Simulation summary

formula, space group, case, theory, remark, result
Mg₂CdZnO₄, #6, +1.6% biaxial strain in the (001) plane, GGA-PBEsol, -, computed smallest direct gap 1.148 eV
Hg2O, Pn-3m, -, MACE-MPA-0 (machine-learned potential), -, mean atomic volume 24.8 A^3/atom
InBNAs, R3m, -, GGA-PBEsol, -, D(E) averaged from about 0.2 eV below to about 0.2 eV above E_F 0.040 states/eV per atom
bismuth, #51, started as Pmma, GGA-PBE, doubtful, D(E) averaged from about 0.2 eV below to about 0.2 eV above E_F 0.531 states/eV per atom